Computed values

r2SCAN+U+rVV10 gives Sn2VO4 in P4_2/mbc a volume per atom of 14.7 A^3/atom.
r2SCAN+rVV10 predicts that Ni4Bi2S in P6_3/mmc has a volume per atom of 15.7 A^3/atom.
DFT (r2SCAN) gives PdRuMoO6 in P1 a volume per atom of 11.5 A^3/atom.
DFT (r2SCAN) predicts that Ga2N in P2_1 (spin-unpolarized) has a volume per atom of 14.1 A^3/atom.
DFT (r2SCAN) gives Ta2CoB2 in Immm a volume per atom of 10.9 A^3/atom.
r2SCAN+rVV10 gives HgZn4Se5 in P21 a volume per atom of 23.6 A^3/atom.
r2SCAN+rVV10 gives AlSi2Bi in Pm a volume per atom of 23.0 A^3/atom.
DFT (r2SCAN) gives Mg2AlNbO6 in R3 a volume per atom of 10.1 A^3/atom.